Simulation summary

[RPBE on r2SCAN geometries] Mo substituted at the Ru position in non-crystalline Ru46W28N26, average over sites (remark: not checked against measurements; a learned potential made the glass; only 2 sites gave a value; sites were chosen for an easy hop of the host's atom): migration barrier into a neighboring Ru vacancy = 0.84 eV
[r2SCAN meta-GGA] Zr on Ru's site in amorphous Ru50Ta50, mean over sites (remark: not checked against measurements; a learned potential made the glass; only 2 sites gave a value; sites were chosen for an easy hop of the host's atom): migration barrier into a neighboring Ru vacancy = 0.14 eV
[RPBE on r2SCAN geometries] Si substituted at the Ru position in non-crystalline Ru37Ta37N26, average over sites (remark: not checked against measurements; a learned potential made the glass; only 2 sites gave a value; sites were chosen for an easy hop of the host's atom): migration barrier into a neighboring Ru vacancy = 1.27 eV
[RPBE on r2SCAN geometries] Y substituted at the Ru position in non-crystalline Ru50Ta50, average over sites (remark: not checked against measurements; a learned potential made the glass; some hops end in hardly any well; only 2 sites gave a value; sites were chosen for an easy hop of the host's atom): migration barrier into a neighboring Ru vacancy = 0.04 eV